DFT results

TiN/o-Hf₀.₅Zr₀.₅O₂/TiN stack in short circuit ((001)-oriented Pca2_1 film, N-terminated (111) electrodes), 8 cation planes thick, ordered alloy, rock-salt TiN strained to fit the film, abrupt single-domain model, polarization counted from cubic fluorite, with 1/2 O added and 1/2 H added for each outermost cation at its top interface, polarized toward the top interface by r2SCAN+rVV10 (remark: not checked against measurements; an electrode reconstructed; an electrode reconstructed in the reference capacitor; includes any change in the interface's reconstruction) => interface hydroxylation energy vs. O₂ and H₂ at 0 K, without corrections -3.19 eV per OH added